Compound & Space group & Method & Result & observed \\
\hline
Ag3 Dy2 Rb1 Te5 & Cmcm, orthorhombic & r2SCAN meta-GGA & density 6.71 g/cm³; energy above competing phases -17 meV/atom & - \\
Bi3TeS6 & P21/m & r2SCAN+rVV10 & density 6.08 g/cm³; energy above competing phases 24 meV/atom; cohesive energy 3.18 eV/atom; states at Fermi level 0.12 per eV per atom & - \\
In1 O1 Ti3 & Pm-3m, cubic & r2SCAN meta-GGA & density 6.15 g/cm³; energy above competing phases 52 meV/atom; cohesive energy 5.09 eV/atom; states at Fermi level 0.63 per eV per atom & - \\
N8 Si5 Sr2 & Cc, monoclinic & r2SCAN meta-GGA & density 3.80 g/cm³; energy above competing phases 10 meV/atom; cohesive energy 5.72 eV/atom & - \\
Cu2 Te3 Y1 & C2/m, monoclinic & r2SCAN+rVV10 & density 6.16 g/cm³; energy above competing phases 58 meV/atom; cohesive energy 4.02 eV/atom; states at Fermi level 0.43 per eV per atom & - \\
kotulskite (PdTe) & - & r2SCAN meta-GGA & density 8.94 g/cm³; energy above competing phases 23 meV/atom; cohesive energy 3.53 eV/atom; states at Fermi level 0.53 per eV per atom & density 9.18 g/cm³ (kotulskite, nickeline type), cohesive energy 626 kJ/mol (heats of formation) \\
Mo1 Pd7 & C2/m, monoclinic & r2SCAN meta-GGA & density 11.76 g/cm³; energy above competing phases 15 meV/atom; cohesive energy 4.37 eV/atom; states at Fermi level 0.88 per eV per atom & - \\
As1 Nb1 Ni1 & Pnma, orthorhombic & r2SCAN meta-GGA & density 8.88 g/cm³; energy above competing phases -18 meV/atom; cohesive energy 5.23 eV/atom; states at Fermi level 0.15 per eV per atom & - \\